Task: estimate the optB88-vdW//rev-vdW-DF2 result for the surface reaction cyclo[C(CH(CH3)2)CH(O)CHC(CH2)CHCH](a) → cyclo[C(C(CH3)2)CH(O)CHC(CH2)CHCH](a) + H(a) on the Ru(0001) facet (remark: not checked against measurements).
Answer: ΔE of reaction with adsorbates at infinite separation 0.06 eV